Computed values

HSE06 run on anatase titanium dioxide, point defect Co_Ti, net spin 2 μB at charge +1 and 1 μB at charge 0 (remark: the same atoms are lower as another defect; the carrier changes its orbital on the way; from an extrapolated curve; such barriers missed their lab check, and real ones can be far lower) finished: ΔEb for electron capture, q = +1 (classical, from potential energy curves along the configuration coordinate) = 0.47 eV, activation barrier for capture of an electron at charge +1, Marcus model = 0.58 eV
HSE06 run on Si (silicon), (Ga_Si + Au_Si) complex, net spin 2 μB at charge 0 and 1 μB at charge -1 (remark: the spin is unsure; from an extrapolated curve; such barriers missed their lab check, and real ones can be far lower) finished: ΔEb for electron capture, q = 0 (classical, from potential energy curves along the configuration coordinate) = 0.21 eV, hole capture barrier Eb (classical, CCD, initial charge state q = -1) = 0.65 eV
r2SCAN run on 4H-silicon carbide, (O_i + C_i) complex, net spin 0 μB at charge +2 and 1 μB at charge +1 (remark: from an extrapolated curve; such barriers missed their lab check, and real ones can be far lower) finished: ΔEb for electron capture, q = +2 (classical, from potential energy curves along the configuration coordinate) = 1.56 eV
HSE06 run on bixbyite In2O3 (space group Ia-3), Os on In's site, on the In site with 6 O neighbours at a mean 2.19 Å, net spin 2 μB at charge +3 and 3 μB at charge +2, in a metastable form at charge +2 (remark: the host also self-traps holes; such barriers missed their lab check, and real ones can be far lower) finished: hole capture barrier Eb (classical, CCD, initial charge state q = +2) = 0.00 eV, Marcus-theory energy barrier to hole capture, initial charge +2 = 0.00 eV
HISS run on AlN (aluminum nitride), point defect P_N, net spin 1 μB at charge +1 and 0 μB at charge 0 (remark: from an extrapolated curve; such barriers missed their lab check, and real ones can be far lower) finished: hole capture barrier Eb (classical, CCD, initial charge state q = 0) = 0.10 eV
r2SCAN run on InGaZnO4 (IGZO) (space group P2/m, monoclinic), (V_In + Ga_Zn) complex, with its cations ordered, on the In site with 6 O neighbours at a mean 2.19 Å, net spin 2 μB at charge +2 and 1 μB at charge +1 (remark: the same atoms are lower as another defect; one charge would lose its carrier to a band; from an extrapolated curve; such barriers missed their lab check, and real ones can be far lower) finished: ΔEb for electron capture, q = +2 (classical, from potential energy curves along the configuration coordinate) = 0.60 eV, activation barrier for capture of an electron at charge +2, Marcus model = 0.89 eV, hole capture barrier Eb (classical, CCD, initial charge state q = +1) = 0.20 eV, Marcus-theory energy barrier to hole capture, initial charge +1 = 0.21 eV
HSE06 run on alpha-quartz silica, point defect Tc_Si, net spin 3 μB at charge -2 and 4 μB at charge -3, in a metastable form at charge -2 (remark: an unsure charge correction; such barriers missed their lab check, and real ones can be far lower) finished: ΔEb for electron capture, q = -2 (classical, from potential energy curves along the configuration coordinate) = 0.14 eV, activation barrier for capture of an electron at charge -2, Marcus model = 0.14 eV
HISS run on tetragonal SrTiO3 (space group I4/mcm), Os on Ti's site, net spin 2 μB at charge +2 and 3 μB at charge +1 (remark: depends on the cell's size; may include a distortion of the host itself; from an extrapolated curve; such barriers missed their lab check, and real ones can be far lower) finished: hole capture barrier Eb (classical, CCD, initial charge state q = +1) = 0.06 eV
HSE06 run on m-zirconium dioxide, point defect N_O, on the O site with 3 Zr neighbours at a mean 2.09 Å, net spin 1 μB at charge +2 and 0 μB at charge +1, in a metastable form at charge +2 (remark: one charge is never the lowest (negative U); such barriers missed their lab check, and real ones can be far lower) finished: ΔEb for electron capture, q = +2 (classical, from potential energy curves along the configuration coordinate) = 1.20 eV, activation barrier for capture of an electron at charge +2, Marcus model = 1.01 eV
HSE06 run on GaN (gallium nitride), (V_N + Ge_Ga) complex, net spin 0 μB at charge +2 and 1 μB at charge +1, in a metastable form at charge +1 (remark: the pair isn't bound at some charges; from an extrapolated curve; such barriers missed their lab check, and real ones can be far lower) finished: ΔEb for electron capture, q = +2 (classical, from potential energy curves along the configuration coordinate) = 0.01 eV
HSE06 run on beta-Ga2O3 (space group C2/m), S on O's site next to a vacancy of O, on the O site with 3 Ga neighbours at a mean 1.91 Å and the O site with 4 Ga neighbours at a mean 2.01 Å, net spin 0 μB at charge +2 and 1 μB at charge +1, in a metastable form at charge +1 (remark: one charge is never the lowest (negative U); from an extrapolated curve; such barriers missed their lab check, and real ones can be far lower) finished: ΔEb for electron capture, q = +2 (classical, from potential energy curves along the configuration coordinate) = 0.14 eV, activation barrier for capture of an electron at charge +2, Marcus model = 0.16 eV
r2SCAN run on alpha-quartz germania (space group P3_121, trigonal), point defect V_Ge, net spin 0 μB at charge 0 and 1 μB at charge -1, in a metastable form at charge -1 (remark: one charge is never the lowest (negative U); from an extrapolated curve; such barriers missed their lab check, and real ones can be far lower) finished: ΔEb for electron capture, q = 0 (classical, from potential energy curves along the configuration coordinate) = 0.33 eV, activation barrier for capture of an electron at charge 0, Marcus model = 0.30 eV, Marcus-theory energy barrier to hole capture, initial charge -1 = 0.87 eV